- cubic Mo-Mg compound MoMg6 [No. 225]: PBEsol+DMFT largest lasting moment of a d shell in the paramagnet 0.583 μB, largest instantaneous moment of a d shell 1.880 μB, mass enhancement of the quasiparticles 1.199
- triclinic ZnCdAs8 (zinc cadmium arsenide) [No. 2]: DFT-PBEsol volume 23 Å³ per atom